Calculated properties

At the PBEsol level, Pd_Pt⁰ in L10 PtPd (under -0.5% of biaxial strain in the (001) plane, 32-atom cell) (remark: doubtful) shows a D(E) averaged from about 0.4 eV below to about 0.4 eV above EF of 1.505 states/eV per atom.
At the PBE level, NaLi₂Ag₂F₅ (Imm2) shows a mean bond length at the Li site for 6-fold coordination of 2.266 Å.